Computed values

Co (space group Fm-3m, no. 225), free-standing 1 nm diameter [100] nanowire, periodic cell containing 26 atoms by PBEsol → share of the bulk's bonds lost in the ideal cut (bonds of up to 2.94 Å) 24 %, share of undercoordinated atoms in the ideal cut 69 %